Sc₃GaSe₄Te₂ in #5
functional: HSE12s
remark: doubtful: it includes the strain energy of another functional's geometry
energy of mixing from Sc2Se2Te and Ga2Se2Te in the Immm structure: 42.32 meV/atom

ScGaSe₂Te in #44
functional: HSE12s
remark: doubtful: it includes the strain energy of another functional's geometry
energy of mixing from Sc2Se2Te and Ga2Se2Te in the Immm structure: 67.99 meV/atom